We ran HSE06 on a Si dangling bond back-bonded to three O atoms near the interface of SiO2 on the polar (0001) and (000-1) faces of 4H-SiC (4.6 Å into the amorphous SiO2 from interface 1, the Si face, (0001), of 4H-SiC against SiO2, total charge 0, reaction: Si-Cl + H2O → Si-OH + HCl) (remark: one path at one site in one model; the bonds that change differ from those named; an end point may not be fully relaxed; the path dips below its end; the products have a lower arrangement; not checked against measurements) and found that its relative energy of the final state (zero = neutral passivated site alone + H2O gas) is 0.06 eV.
When an O₂Si-back-bonded Si dangling bond near the SiO2/Si(110) interface (1.4 Å into the amorphous SiO2 from interface 1, total charge 0, reaction: Si-H + H2O → Si-OH + H2) is calculated with r2SCAN+rVV10 (remark: one path at one site in one model; the products have a lower arrangement; not checked against measurements), the relative energy of the final state (zero = neutral passivated site alone + H2O gas) is -0.71 eV.
When a Si dangling bond (backed by two Si and one Ge, a model of the Pb1 centre) near the interface of SiO2 on Si0.75Ge0.25(001) strained to the silicon lattice (1.0 Å into the Si0.75Ge0.25 from interface 1, total charge 0, reaction: Si-H + H2O → Si-OH + H2) is calculated with HISS (remark: one path at one site in one model; the products have a lower arrangement; not checked against measurements), the relative energy of the final state (zero = neutral passivated site alone + H2O gas) is 0.59 eV.
When a threefold-coordinated Si atom bonded to two Ge and one O close to the interface between a HfO2/SiO2 bilayer and Si0.75Ge0.25(001) epitaxially strained to Si (0.4 Å into the Si0.75Ge0.25 from interface 4, the lower (001) face of Si0.75Ge0.25 against SiO2, total charge 0, reaction: Si-H + H2O → Si-OH + H2) is calculated with HISS (remark: one path at one site in one model; the products have a lower arrangement; not checked against measurements), the relative energy of the final state (zero = neutral passivated site alone + H2O gas) is -0.25 eV.